With r²SCAN, we obtain for ZrNbAl [P4/nmm] a cell volume per atom of 19 A^3/atom.